Q: What does r2SCAN give for RbScGeCl6 in P312, trigonal?
A: The mean atomic volume is 32 Å^3/atom.